DFT results

When the ($\mathrm{H_{i}}$ + $\mathrm{Si_{N}}$) complex in beta-Si$_3$N$_4$ (N sublattice position coordinated by 3 Si atoms, mean separation 1.74 Å, total spin magnetization 1 μB (charge state -1), 0 μB (charge state -2), metastable state of the -2 defect) is calculated with r2SCAN + one-dimensional multiphonon theory with HSE06 coupling (remark: one charge is never the lowest (negative U); the pair isn't bound at some charges; depends on where the coupling is taken; such values missed their lab check badly, and real capture can be far faster), the electron capture cross section by direct multiphonon emission at 300 K for the defect in charge state -1 is 1.5e-17 cm².
We ran r2SCAN + one-dimensional multiphonon theory with HSE06 coupling on the ($\mathrm{Fe_{Ga}}$ + $\mathrm{B_{Ga}}$) complex in wurtzite GaN (total magnetic moment 5 μB for q = 0 and 4 μB for q = -1) (remark: other routes probably dominate; such values missed their lab check badly, and real capture can be far faster) and found that its electron capture cross section by direct multiphonon emission at 300 K for the defect in charge state 0 is 8.1e-20 cm².